Calculated properties

- polar orthorhombic (Pca21) ZrO2 with Te on 6.25% of the cation sites, stress-free, one quasi-random Zr30Te2O64 cell, single domain, axis 1 the long one and 3 along the polarization as counted from fluorite: r2SCAN+rVV10 (remark: not checked against measurements) piezoelectric stress constant e33 -1.17 C/m², piezoelectric stress constant e31 -1.59 C/m², piezoelectric stress constant e32 -1.49 C/m², piezoelectric stress constant e15 -0.26 C/m², piezoelectric stress constant e24 0.73 C/m²
- GaN (wurtzite), Gd content 41.7% of cation sites, stress-free, one quasi-random Ga28Gd20N48 cell, single domain: DFT (r2SCAN) (remark: not checked against measurements) piezoelectric stress constant e33 1.60 C/m², piezoelectric stress constant e31 -0.58 C/m², piezoelectric stress constant e15 -0.34 C/m², effective e$_{31}$ of a clamped film -1.49 C/m²